Simulation summary

Zn$_6$P$_3$I$_2$Cl, 2D slab; GGA-PBEsol (remark: doubtful: the cell and its end members may not have kept one structure); energy of mixing from Zn2PI and Zn2PCl as such sheets -8.632 meV/atom